First-principles data

the 8-formula-unit perovskite BaTiO3 cell containing 1 Ba in place of Ti and 1 vacant O site (lowest-energy config. found, stress = 0, SG Cm, pseudocubic a ≤ b ≤ c) was studied in LDA (remark: the same calculation in r2SCAN+rVV10 missed its lab check; the cell is polar, so this may be a frozen ferroelectric's response; its symmetry isn't settled), where its soft-mode wavenumber along a equals 12 1/cm, its frequency of the b-polarised soft phonon equals 12 1/cm, its c-axis soft-mode frequency equals 158 1/cm, its soft-mode fraction of the ionic dielectric tensor component ε_ion,aa equals 0.14, its soft-mode fraction of the ionic dielectric tensor component ε_ion,bb equals 0.14 and its fractional soft-mode contribution to ε_ion along c equals 0.17. Within r2SCAN-D4//ωB97X-D3(BJ), the gas-phase dissociative ionization e⁻ + RuMeCl2 → RuCl2⁺ + CH3 + 2 e⁻ (remark: not checked against measurements) is found to have an E_th (thermochemical, 0 K) of 11.38 eV. Mo self-diffusion along the coincidence interface of Mo(110) with Ru(0001) (domain matching at 15:16 surface unit cells, 24.7° twist, Ru carrying strains of 3% and 0.9%) was studied in RPBE (remark: the same calculation in r2SCAN missed its lab check; an idealized interface; metastable, as the host can rebuild around the defect), where its SIA formation energy of Mo equals 2.97 eV. the gas-phase reaction Si(OSiMe3)4 → Si(OSiMe3)3 + OSiMe3 was studied in ωB97M-V//PBE0-D3(BJ) (remark: not checked against measurements), where its bond dissociation enthalpy, ΔH_298 equals 613.8 kJ/mol, its reaction free energy at 298 K and 1 bar equals 556 kJ/mol, its reaction free energy at 500 K and 1 bar equals 514 kJ/mol and its reaction free energy at 700 K and 1 bar equals 472 kJ/mol. Within r2SCAN-D4//PBE0-D3(BJ), the gas-phase reaction Bi(CF3)3 → Bi(CF3)2 + CF3 (remark: not checked against measurements) is found to have a bond dissociation enthalpy, ΔH_298 of 183.3 kJ/mol. Within rev-vdW-DF2, surface-bound Mo(NH2)F6 on (001)-oriented, Mo/N-terminated beta-phase Mo2N (remark: this method missed its lab check) is found to have a formation energy w.r.t. Mo(s) + HF(g) + NH3(g) + H2(g) of -5.84 eV. The reaction HfCp(NMe2)3 → Hf(C5H5)(NMe2)2* + NMe2* (HfCp(NMe2)3 = (cyclopentadienyl)tris(dimethylamido)hafnium) at a full inhibitor layer of methanethiol (bound by MeSH → CH3S* + ½ H2; 6.1 per nm²), less one molecule per cell, on bare Cu(111) surface (simulation cell cross-section 1.48 nm²) was studied in r2SCAN+rVV10 (remark: an unconfirmed saddle; the inhibitors move aside, over an unknown barrier), where its d(Hf–N) of the reacting pair at the TS equals 4.17 Å, its d(Hf–Cu) of the reacting pair at the TS equals 4.42 Å and its d(N–Cu) of the reacting pair at the TS equals 2.54 Å. A C atom (bonded to 2 H and 2 C; one of 2 alike) of intact adsorbed Ru(EtCp)2 on clean monoclinic ZrO2(-111) surface (surface coverage 0.75 nm⁻²) was studied in r2SCAN on r2SCAN+rVV10 geometries, where its ground-state QTAIM charge of C equals 0.06 e, its final-state Bader charge of C, including the core-hole charge equals -1.08 e and its gain in QTAIM electron population of the adsorbate due to the core hole (exaggerates the charge transfer) equals 0.07. Within HSE06-D3(BJ) on r2SCAN+rVV10 geometries, Si/h-BN (one atom on a pristine free-standing monolayer) (remark: barely checked against measurements) is found to have a binding energy at the most stable site (relative to the free atom, positive if bound) of 0.78 eV. Within r²SCAN, a Zn atom (neighbours O at 1.97, 1.97, 1.98 and 2.03 Å; nearest metal Ga at 2.91 Å; 4.94 Å from the defect) at an O vacancy (charge +1; the missing O was bonded to 1 In, 1 Ga and 1 Zn; nearest metals Ga at 1.8 Å, Zn at 1.9 Å, In at 2.4 Å, Zn at 3.3 Å and Zn at 3.4 Å) in amorphous InGaZnO_x (In/Ga/Zn molar ratio 2/1/2) (remark: a learned potential made the glass; this form is never the stable one in HSE06) is found to have a l = 0 component of the spin population in the atom's PAW augmentation sphere of 0.004 electrons, a l = 1 projected spin population in the atom's PAW augmentation sphere of 0.003 electrons and a local d spin magnetization in the PAW sphere of 0.003 electrons. a single molybdenum adatom on the (0001) surface of cobalt with quarter-monolayer nitrogen coverage was studied in RPBE (remark: the added element's arrangement is assumed), where its nearest-neighbour distance to N at the saddle point for the most facile hop equals 1.81 Å, its saddle-point height over the outermost atom of the clean surface, lowest-energy hopping path equals 0.86 Å, its q_Bader at the saddle point of the easiest hop equals 1.28 e and its abs(μ_spin) on the adatom (Hirshfeld, easiest-hop saddle) equals 0.03 μ_B. Within PBE0-D3(BJ), gaseous S(OMe)2 is found to have a molecular dipole of 1.28 D, a highest occupied molecular orbital eigenvalue, ε_HOMO of -6.36 eV, a computed HOMO-LUMO energy gap of 6.22 eV, a ZPE of 224.3 kJ/mol, a standard absolute molar entropy, 298 K of 341 J/(mol K) and a strongest IR band position (harmonic) of 1036 1/cm. The reaction Si-CH3 + HCl → Si-Cl + CH4 of one molecule with one Si-CH3 bond in organosilicate glass (SiCOH) with CH3/Si = 2/3 (Si27C18O45H54 model) (at one 1.83 Å bond picked for a low transition state, with the attacked Si bonded to 3 O and 1 C, and the leaving C to 3 H and 1 Si at angles of 111°, 111° and 111° to the bond, before the molecule comes) was studied in r2SCAN+rVV10 (remark: the glass is a bond-switching model), where its Bader charge on Si at the site of attack equals 3.15 e and its QTAIM charge of the leaving C atom equals -0.69 e. Within rev-vdW-DF2, CH3C(O)CC(CH2)O adsorbed on Ir(211) is found to have a net atoms-in-molecules (AIM) charge of the adsorbate of -0.70 e, an adsorption-induced work function shift Δφ for a surface area of 1.09 nm² per adsorbate of -0.71 eV and an upper end of the adsorbate's harmonic vibrational spectrum of 3056 1/cm. Within HSE06 on r2SCAN geometries, an O atom (bonded to 2 In and 1 Ga; 2.79 Å from the defect) at interstitial H (charge -1; as H on metal; nearest metals Ga at 1.6 Å, In at 2.3 Å, Zn at 2.7 Å, Ga at 3.0 Å and Ga at 3.0 Å) in a-InGaZnO4 at a low density of 4.75 g/cm³ (remark: such values missed their lab check; a learned potential made the glass; usually not the lowest form at this charge; includes a lasting rearrangement of the glass) is found to have a C_Q(¹⁷O) of 5.13 MHz. wurtzite AlN with 25% Sc on the cation sublattice ((0001) film, -1% biaxial strain, one Al36Sc12N48 SQS) was studied in r2SCAN+rVV10, where its mass density ρ equals 3.400 g/cm³, its effective frequency of polar phonons polarized perpendicular to c equals 639 1/cm and its effective polar phonon frequency along the c axis equals 539 1/cm. Within LAK on r2SCAN geometries, an In atom (bonded to 5 O; 2.60 Å from the defect) at interstitial H (charge -1; as H on metal; nearest metals In at 2.0 Å, In at 2.0 Å, In at 2.6 Å, In at 2.8 Å and In at 3.4 Å) in amorphous In2O3 (remark: such values missed their lab check, which had only other elements; a learned potential made the glass; usually not the lowest form at this charge) is found to have a ¹¹⁵In nuclear quadrupole coupling constant (C_Q) of 78 MHz. Tetrakis(dimethylamido)hafnium adsorbed on a full inhibitor layer of butylphosphonic acid (bound by BuPO3H2 + OH* → PC4H10O3* + H2O; 3.4 per nm²), less one molecule per cell, on a-SiO2 (4.1 OH/nm²) (simulation cell cross-section 1.45 nm²) was studied in transition-state theory on rev-vdW-DF2//r2SCAN+rVV10 (remark: not checked against measurements; one patch of a glass that a learned potential made; the slab has a lower form; with estimated vibrations), where its Arrhenius desorption activation energy of the intact molecule at 250 °C equals 1.13 eV, its lg(k_des/s⁻¹), molecular desorption, T = 150 °C equals 8.8 and its lg(k_des/s⁻¹), molecular desorption, T = 250 °C equals 11.4. [Sn(C2H6O7P2)(OH)2(H2O)2]⁰(aq) (octahedral, singlet, ligand bound by 2 phosphoryl O, protonated at alcohol O and phosphoryl O ×2; ligand, in any protonation state: 1-hydroxyethane-1,1-diphosphonate) was studied in ωB97M-V/SMD//B3LYP-D4 with no outer waters, where its lowest Wiberg bond order from Sn to the ligand's phosphoryl O equals 0.44, its highest Wiberg bond order from Sn to the ligand's phosphoryl O equals 0.45, its lowest Sn–hydroxide bond order (Wiberg) equals 0.58, its Sn–OH Wiberg bond order (highest value) equals 0.68, its smallest Sn–O(water) Wiberg bond index (WBI) equals 0.33 and its max. WBI(Sn–OH2) equals 0.36. Within RPBE on rescaled r2SCAN geometries, a free-standing [111] nanowire (d = 1.09 nm) of PtAl (space group P213) (longitudinal transport at 300 K, one 54-atom Al27Pt27 unit per period) (remark: not checked against measurements; partly reconstructed from the ideal cut; the k-mesh may miscount a channel) is found to have a ballistic conductance of 3.03 G₀, a ballistic conductance per unit area of 0.247 ×10¹⁵ S/m², a ballistic conductance per area normalized to the bulk value of 1.06 and a bulk-normalized conductivity (CRTA, same τ as bulk) of 0.369. Within HSE06 ΔSCF on r2SCAN geometries, an In atom (with a share of the trapped electrons; neighbours O at 2.20, 2.20, 2.25 and 2.31 Å; nearest metal In at 2.99 Å; 1.68 Å from the defect) at an O vacancy (charge 0; the missing O was bonded to 3 In; nearest metals In at 1.7 Å, In at 2.1 Å, In at 2.1 Å, In at 3.1 Å and In at 3.6 Å) in amorphous InGaZnO_x (In/Ga/Zn molar ratio 10/1/1) (remark: not checked against measurements; a learned potential made the glass) is found to have an indium 3d core-level binding energy minus its mean value in the film without defects of -0.17 eV. InGaZnO4 (R3m) with Sc on 25% of the In sites (3.1×10²¹ cm⁻³) (crystal with Ga and Zn in separate layers, periodic array of neutral dopants, at the undoped r2SCAN lattice, no spin-orbit coupling) was studied in HSE06 on r2SCAN geometries (remark: this method missed its lab check), where its computed Δ(E_C − E_V) on doping for the host-like band edges equals 0.280 eV. (In, Nb)-codoped t-HfO2 (P42/nmc) with dopants on 3.12% and 3.12% of cation sites, respectively (no applied stress, one SQS realization with cell contents Hf30InNbO64) was studied in r2SCAN+rVV10 (remark: not checked against measurements), where its mean high-frequency relative permittivity equals 4.79. Vacancy-mediated Mn diffusion in Ta2N (space group P-31m) (substitutional on the Ta site, paired with a Ta vacancy, chemical potentials limited by the elemental phases or spontaneous vacancy formation, competing compounds neglected) was studied in r²SCAN (remark: this method missed its lab check; diffusion in real samples may be far faster), where its Q with thermal equilibrium vacancies (Ta-rich limit) equals 5.86 eV and its Q with thermal equilibrium vacancies (N-rich limit) equals 4.32 eV.